First-principles data

Zr8AsP3 [I4mm, #107] was studied in LDA (remark: doubtful: it includes the strain energy of another functional's geometry), where its enthalpy of formation equals -1.06 eV/atom. Zr4CO [P2/m, #10] was studied in HSE06, where its enthalpy of formation equals -1.29 eV/atom. Within PBEsol, WGeSi [Cmmm, #65] is found to have an enthalpy of formation of -0.21 eV/atom. MgScCuTe3 [P21/m] was studied in PET-OMat-S (machine-learned potential), where its enthalpy of formation equals -0.75 eV/atom. Experiment gives GaPO4 (trigonal, P3121) a formation enthalpy of -1413 kJ/mol. Within MACE-MPA-0 (machine-learned potential), idealized high-cristobalite GaPO4 is found to have an enthalpy of formation of -2.25 eV/atom. Within HSE06, Cd6SeTe5 [P-4m2, #115] (remark: doubtful: it includes the strain energy of another functional's geometry) is found to have an enthalpy of formation of -0.60 eV/atom. MgBeZn4Se2Te4 [Cm, #8] was studied in AM05, where its enthalpy of formation equals -0.54 eV/atom. Within LDA, TaCu2 [Fmmm] is found to have an enthalpy of formation of 0.10 eV/atom.